First-principles data

At the DFT-r2SCAN level, tetragonal Zn4CsSbP2 (space group P4/mmm, #123) shows an E_f of -0.34 eV per atom.